Simulation summary

Calculations on Sr₂In (P6̄2m, No. 189) with HSE yield a bulk modulus of 22 GPa.
With MS1, we obtain for Cd₂OSe (P4/nmm, No. 129) a formation energy of -0.7 eV/atom.
With GGA-PBEsol, we obtain for URhAl (P6̄2m, No. 189) a density of 11.37 g/cm³, a mean distance to the nearest neighbour of 2.694 Å, a lattice constant a of 6.709 Å, a lattice constant c of 4.135 Å and a mean distance from the Al site to its 4 nearest neighbours of 2.615 Å. As measured, it has a = 6.965, c = 4.019 Å (ZrNiAl type).
Calculations on Al3N2P (Cmc21) with rVV10 yield a calculated smallest direct gap of 2.693 eV.
With PBEsol+D3(BJ), we obtain for calcium metastannate (R3̄, No. 148) (-4.5% equibiaxial strain in (0001), other strain components zero) (remark: doubtful) a hole mass (harmonic mean over directions) of 2.304 m_e.
Calculations on SbGaCl₆ (C2, No. 5) with PET-MAD-S 1.6+D3(BJ) (machine-learned potential) yield a lowest optical phonon at the zone centre (negative if imaginary) of -42.26 cm⁻¹.
Calculations on Mg₂RuFeO₆ (R3, No. 146) (ordering with R3 symmetry, 77% of pairs unlike) with GGA-PBEsol (remark: doubtful) yield a formation energy of -1.8 eV/atom.
With TM, we obtain for In₃Te₄ (R3̄m, No. 166) (uniaxial strain ε = +1.5% along [0001]) a density of states within about 0.2 eV of the Fermi level of 0.206 states/eV per atom.
Calculations on GaAl₂As₃ (P3m1, No. 156) with r²SCAN yield a volume of 23 Å³/atom.
Calculations on Ag2CdSnSSe3 (Aem2) with GGA-PBEsol yield a volume of 26 Å³/atom.
Calculations on C₂H₁₂Ga₂N₂ (P2₁/c, No. 14) (pressure: 0.5 GPa) with r2SCAN+D3(BJ) yield a volume of 9 Å³/atom.
Calculations on Nb4Ir3Pt (P2/m) (at 7.5 GPa) with SG4 yield a volume of 15 Å³/atom.
Calculations on BaAs3 (C2/m) (-2% uniaxial strain along [001]) with r²SCAN yield a density of states within about 0.2 eV of the Fermi level of 0.050 states/eV per atom, an energy relative to the unstrained cell of 1.883 meV/atom and a uniaxial stress, positive in tension of -1.055 GPa.
Calculations on Cd₃HgS₄ (Pm3̄m, No. 221) with GGA-PBEsol yield a density of states within about 0.2 eV of the Fermi level of 0.151 states/eV per atom.
Calculations on CsO2Cl (Cmcm) with optB88-vdW yield a hole mass (harmonic mean over directions) of 2.226 m_e.
With r2SCAN+D3(BJ), we obtain for InGaS₂Se (Cmc2₁, No. 36) an onset of strong absorption (10 per μm) of 3.002 eV, a reflectance at 589 nm of 24.14 %, a refractive index at 589 nm of 2.931, an extinction coefficient at 589 nm of 0.007, a refractive index at 193 nm of 2.300 and an extinction coefficient at 193 nm of 2.096.